Calculated properties

c-BP, substitutional gold impurity at the boron site (Au_B) by r2SCAN with HSE06 band edges (remark: such peaks were too low in GaN) -> peak emission energy E_em for electron capture at charge +1 (if radiative) 1.14 eV
Nb1 Si2 (P6222, no. 180), vacancy-mediated migration of cadmium, on the Si sublattice, in a pair with one Si vacancy by RPBE on r2SCAN geometries (remark: not checked against measurements; activation energies built on it missed their lab check) -> migration barrier E_m (∥ [001]) 0.91 eV, upper bound on the migration barrier for three-dimensional diffusion 1.00 eV, highest saddle-point energy for solute jumps, relative to the most stable solute–vacancy pair 0.46 eV
excess chlorine atom in a-TiN, mean of the model structures by r2SCAN on a learned potential's geometries (remark: a learned potential made the glass; too high, as those sites weren't relaxed in DFT) -> median site energy of the other sites relative to the most stable site 3.79 eV
Si0.5Ge0.5(100)-(2×1), with one H on each dimer atom, then modified (added O: 3.3 per nm²), recoil ejection of O from the surface, kick along the outward normal to the O atom, which has 2 O-Si bonds to the surface and lies 1.36 Å below the highest atom, 1.22 nm² cell at 0 K by r2SCAN molecular dynamics (remark: not checked against measurements) -> critical recoil energy 12.0 eV, minimum recoil energy for ejection over the removal energy at frozen geometry 1.40
HfF4(-111), reaction Hf(OCH3)3* + F* → Hf vacancy + HfF(OCH3)3(g) at a top Hf atom (originally bonded to 6 F), 1.78 nm² surface cell by RPBE//r2SCAN+rVV10 (remark: not checked against measurements) -> E_des of the etch product 1.30 eV
Ga2O3 in the amorphous phase, O atom (bonded to 3 Ga at 1.84 to 1.94 Å) (the 3rd highest in coupling of 3 such), melt-quench model no. 5, without defects by r2SCAN with semicore states (remark: such values missed their lab check; a learned potential made the glass) -> electric quadrupole coupling constant C_Q of the O-17 nucleus -4.81 MHz
monoclinic ZrO2 (P21/c), Ga on Zr's site next to N on O's site, charge -1, spin 1/2, on the O site with 3 Zr at a mean 2.09 Å, about C1 symmetry, nucleus: O with 4 Zr at 2.13 to 2.30 Å, 3.06 Å from the atom with the most spin by HSE06 (remark: this charge is never the stable one) -> isotropic ¹⁷O hyperfine constant A_iso -4.37 MHz, ¹⁷O dipolar hyperfine coupling T (A∥ = a_iso + 2T) -1.98 MHz, ¹⁷O quadrupolar coupling constant C_Q -0.69 MHz, nuclear quadrupole coupling asymmetry η 0.19, net unpaired spin inside the atomic Voronoi polyhedron 0.012 electrons, s-orbital spin population in the atom's PAW sphere 0.001 electrons
amorphous SiO2 capacitor with Mo(110) electrodes and 1.8 excess O atoms per nm², added Mg atom (bonded to 3 O at 1.84 to 1.99 Å; 3.2 Å into the amorphous SiO2 from the electrode's outer plane) at Mg on Si's site (3.2 Å into the amorphous SiO2 from the electrode's outer plane) in a stack by r2SCAN ΔSCF (remark: atoms' shifts narrowly missed their lab check; one small model of the interface; the stack has a lower, rebuilt form; includes a wider rearrangement of the stack; the oxide's binding energies are probably too high) -> Mg 2p BE (vs. E_F, calibrated to one measured line) 50.72 eV
N2H4* + F* → NH2NH* + HF* over Mo(321) at an F precoverage of 10.8 per nm², surface cell area 1.11 nm² by r2SCAN+rVV10//rev-vdW-DF2 (remark: not checked against measurements; the layer rearranges into a higher form than its reference, and a lower one may exist) -> reaction energy E_rxn, non-interacting separate adsorbates 0.52 eV
HfSiO4 (I41/amd), Al on Si's site next to a vacancy of O, charge +1, Cs symmetry, local vibrational mode: the 2nd highest of 2, mostly of atoms other than the defect's Al, in a phonon gap by RPBE at r2SCAN's lattice (remark: its lab check passed, but had no case like this) -> vibrational frequency in the harmonic approximation 848 cm-1
C1 Ta1 (Fm-3m, no. 225), substitutional indium impurity at the tantalum site (In_Ta) by RPBE on r2SCAN geometries (remark: not checked against measurements) -> In impurity formation energy, referenced to bulk In and bulk Ta 5.19 eV
Ta4N5 (I4/m), C trapped at a vacancy of N, the lowest of the inequivalent N sites, C next to 5 Ta by r2SCAN -> closest C-Ta contact 2.08 Å, distance from C to the nearest ideal N lattice site (vacant) 0.08 Å
polar orthorhombic (Pca21) HfO2 with In on 6.25% of the cation sites and compensating vacancies on 1.56% of the O sites, clamped to the polar phase's (001) plane at -2% biaxial strain, in its own lowest orientation, one quasi-random Hf30In2O63 cell by r2SCAN+rVV10 (remark: not checked against measurements) -> relative energy with respect to the ferroelectric Pca2_1 film -25.6 meV per formula unit
cubic Y2O3, complex of a substitutional hafnium impurity at the yttrium site and a hydrogen interstitial (Hf_Y–H_i), charge -1, spin 1/2, on the Y site with 6 O at a mean 2.28 Å, about C1 symmetry, nucleus: O with 4 Y at 2.22 to 2.29 Å, 4.46 Å from the atom with the most spin by DD-PBE0 on HSE06 geometries -> isotropic ¹⁷O hyperfine constant A_iso -14.8 MHz, ¹⁷O dipolar hyperfine coupling T (A∥ = a_iso + 2T) -3.55 MHz, ¹⁷O quadrupolar coupling constant C_Q -0.92 MHz, net unpaired spin inside the atomic Voronoi polyhedron 0.066 electrons
gaseous LaCp2(SiH3), name: bis(cyclopentadienyl)(silyl)lanthanum by PBE0-D3(BJ)//ωB97X-D3(BJ) (remark: not checked against measurements) -> ionization energy without geometry relaxation 7.20 eV, adiabatic ionisation energy to the rearranged cation 6.64 eV, vertical electron affinity (VEA) 0.64 eV, electron affinity (adiabatic) 0.79 eV, negative-ion vertical detachment energy 0.77 eV
clean Ni(111), ordered monolayer of the thiol C11H25NS (R-SH → RS* + ½ H2, R = 11-aminoundecyl), 4.81 molecules/nm², 1 per cell by optB88-vdW on rev-vdW-DF2 geometries (remark: not checked against measurements; uncertain by about 0.2 μB) -> coating-induced spin moment change of the ferromagnetic slab -0.4 μB per molecule
non-crystalline Al2O3 layer over a non-crystalline In3GaZn2O8 underlayer, O vacancy with added N (charge +1; 0.1 Å into the amorphous In3GaZn2O8 from the interface; nearest its centre are N at 0.0 Å, O at 1.5 Å and Al at 1.9 Å) in a stack by PBEsol on HSE06 geometries (remark: atoms' shifts narrowly missed their lab check; one small model of the interface) -> initial-state O 1s binding energy shift due to the defect, for a single atom 3.4 Å from the defect centre 0.24 eV, initial-state O 1s binding energy shift due to the defect, for a single atom 3.8 Å from the defect centre 0.13 eV, initial-state O 1s binding energy shift due to the defect, for a single atom 3.9 Å from the defect centre 0.16 eV
the reaction Si3H8* → SiH3SiH2SiH2* + H* on Ni/Si-terminated NiSi(111) precovered with 1.3 iPr-amd per nm², 1.54 nm² cell, iPr-amd: N,N'-diisopropylacetamidinate by optB88-vdW//rev-vdW-DF2 (remark: the same calculation in rev-vdW-DF2 missed its lab check on clean surfaces' barriers; getting through the layer probably has a higher barrier) -> reverse activation barrier from the separately adsorbed products 1.33 eV, apparent activation energy relative to the gas-phase reactant -0.42 eV
wet-chemical oxidation of the Si-H bond of SiF3-H by H2O2 with added HCl in aqueous solution, 3 additional explicit water molecules, 1 M preassociated etchant, stepwise oxidation by ωB97M-V/C-PCM//B3LYP-D4 (remark: this method missed its lab check) -> free energy of the pre-reaction complex with respect to the isolated reactants at 25 °C 27.5 kJ mol⁻¹, Gibbs free energy of the intermediate (adduct) relative to the separated reactants at 25 °C 61.8 kJ mol⁻¹, Gibbs energy of the second transition state relative to the separated reactants (Si-O forms, H-O forms, Si-H breaks, O-O breaks and H transfer, 25 °C) 107.3 kJ/mol, Gibbs free energy of the product complex relative to the separated reactants at 25 °C -428.6 kJ mol⁻¹
a Si vacancy near the interface of Si2N2O on Si(001), 2.3 Å into the Si from interface 1, at a site bonded to 4 Si by r2SCAN (remark: one site in one model; a nearby site is lower; a lower state of another sort isn't counted; includes a wider rearrangement of the stack; not converged with the cell's size; the same calculation in HSE06 missed its lab check) -> effective electron correlation energy, U_eff, of the defect in charge state +1 0.52 eV, effective electron correlation energy, U_eff, of the defect in charge state -1 -0.29 eV
SiO2 on Si0.75Ge0.25(001) pseudomorphic to Si, O atom (bonded to 2 Si at 1.60 Å with an angle of 164°; 5.5 Å from the defect's centre; 3.6 Å into the amorphous SiO2 from the interface) at interstitial H (charge +1; 4.8 Å into the amorphous SiO2 from the interface) in a stack by r2SCAN ΔSCF on HSE06 geometries (remark: atoms' shifts narrowly missed their lab check; one small model of the interface; the alloy is an ordered stand-in) -> O 1s core-level shift relative to the same atom in the defect-free structure 0.53 eV
the gas-phase protolysis RhCl(PF3)2 + (CH3)2NNH2 → Rh(CH3N(CH3)NH)(PF3)2 + HCl by ωB97M-V//ωB97X-D3(BJ) (remark: this method missed its lab check on transition metals' reaction enthalpies) -> ΔH_rxn at 298 K -14.9 kJ mol⁻¹, reaction Gibbs energy Δ_rG at 100 °C and 1 bar 0.4 kJ mol⁻¹, reaction Gibbs energy Δ_rG at 200 °C and 1 bar 4.7 kJ mol⁻¹, reaction Gibbs energy Δ_rG at 300 °C and 1 bar 8.9 kJ mol⁻¹, reaction Gibbs energy Δ_rG at 400 °C and 1 bar 13.0 kJ mol⁻¹
O-vacancy defect near the interface of an amorphous La2O3 film on amorphous SiO2, at a depth of 4.0 Å in amorphous La2O3 from interface 2, 4-fold coordinated by La by HSE06 (remark: one site in one model; shallow levels aren't counted; the defect moves or rebonds away from this site; a lower structure may be missing) -> equilibrium charge state for E_F = E_VBM of a-La2O3 2 e, stable charge state with the Fermi level at the conduction band minimum of a-La2O3 -2 e
theta-Al2O3, complex of a substitutional nitrogen impurity at the oxygen site and an oxygen vacancy (N_O–V_O), charge 0, spin 1/2, on the O site with 3 Al at a mean 1.83 Å and the O site with 4 Al at a mean 1.93 Å, about Cs symmetry, nucleus: N with 4 Al at 1.83 to 1.92 Å, part of the defect, 4.12 Å from the atom with the most spin by r2SCAN on HSE06 geometries (remark: this charge is never the stable one; in a test radical the isotropic part was over 25% off the all-electron value) -> ¹⁴N Fermi contact hyperfine constant 11.9 MHz, dipolar hyperfine coupling T of ¹⁴N (A∥ = A_iso + 2T) 2.29 MHz